PET-OMAD-S (machine-learned potential) gives Ga6PAs5 in C222, orthorhombic a bulk modulus of 66 GPa.

MACE-MPA-0 (machine-learned potential) predicts that ZrCo2P2 in I4/mmm, tetragonal has a bulk modulus of 200 GPa.

DFT-LDA gives zinc silicon nitride in I-42d, tetragonal a bulk modulus of 227 GPa.

PET-MAD-S 1.6 (machine-learned potential) predicts that Nb3Ta in Fm-3m, cubic has a bulk modulus of 112 GPa.

PET-MAD-S 1.6 (machine-learned potential) gives Mg6BeSe3Te4 in R3m, rhombohedral a bulk modulus of 42 GPa.

MACE-MPA-0 (machine-learned potential) predicts that SnSi7C2Ge6 in Imm2, orthorhombic has a bulk modulus of 69 GPa.

SevenNet-l3i5 (machine-learned potential) predicts that Ni5Sn in Cmmm, orthorhombic has a bulk modulus of 165 GPa.

PET-OMat-S (machine-learned potential) gives TiTaSi2 in P2/m, monoclinic a bulk modulus of 140 GPa.

PET-MAD-S 1.6 (machine-learned potential) gives PtAg5 in P-6m2 a bulk modulus of 106 GPa.

PBE0-1/3 gives MgZn4STe4 in I-4 a bulk modulus of 51 GPa.

HSE06 hybrid DFT gives ScCo2Pb in Fm-3m, cubic (remark: doubtful) a bulk modulus of 87 GPa.

MACE-MPA-0 (machine-learned potential) gives MgHf2O5 in Cmcm, orthorhombic a bulk modulus of 133 GPa.

GGA-PBEsol gives In3P2Sb in Cm, monoclinic a bulk modulus of 56 GPa.

PET-OMat-S (machine-learned potential) gives BeGeSb2 in I-42d a bulk modulus of 52 GPa.

HSE06 hybrid DFT predicts that MgPd5As in P4/mmm has a bulk modulus of 146 GPa.

PET-OMat-S (machine-learned potential) predicts that CaSc2Ni3 in P4/mmm has a bulk modulus of 77 GPa.